Calculated properties

At the DFT-r2SCAN level, Os on Mg's site in MgO in Fm-3m (in its lowest form at each charge) (remark: not checked against measurements) shows a relaxation volume ΔV_rel of the +2 charge state, Fermi energy at the valence band edge of 5.6 Å3 and a relaxation volume for q = +2, E_F at the CBM of 25.2 Å3.